Simulation summary

formula	space group	system	theory	result
Ca2La2NiO6(O2)	P2_1/c	-	HSEsol	energy of formation -2.56 eV/atom
VP2O7	P2_12_12_1	-	r2SCAN	calculated band gap 0.57 eV
Sr3Cu2Sc2O5Te2	I4/mmm	-	r2SCAN	density 5.59 g/cm³; energy above competing phases 30 meV/atom; cohesive energy 5.40 eV/atom
Th3ON2Te2	P-4m2	-	r2SCAN+rVV10	net moment 0.00 μB/atom
Sr6Mg20In3	R-3m	-	r2SCAN	volume 27.8 Å³/atom
Sc2HfN	R-3m	-	r2SCAN	energy of formation -1.02 eV/atom
YScSn	I4/mmm	-	PBEsol	volume 25.6 Å³/atom
Mg4W3TeO16	C2	neutral missing O atom, O-rich	HSE06	defect formation energy 1.22 eV
TlPbCdIn5(OH)16F8	P-1	-	HSE06+D3	energy of formation -1.48 eV/atom
Cr3Si-type Mo3Sn	-	-	PBEsol	density 10.41 g/cm³; energy above competing phases 33 meV/atom; states at Fermi level 0.57 per eV per atom
MAX-phase Ta2GaC	-	-	r2SCAN	bulk modulus 211 GPa
Ba21P4S14	C2/m	-	r2SCAN+rVV10	energy of formation -2.05 eV/atom
SrY2Al2O7	I4/mmm	-	r2SCAN+rVV10	volume 11.0 Å³/atom
(121) CaMnO3 surface	Pnma	-	r2SCAN	ionization energy 6.36 eV
Pd3In2	P-3m1	-	r2SCAN	net moment 0.00 μB/atom
Pb8Bi9Te9	Amm2	(010) surface	r2SCAN+rVV10	work function 3.64 eV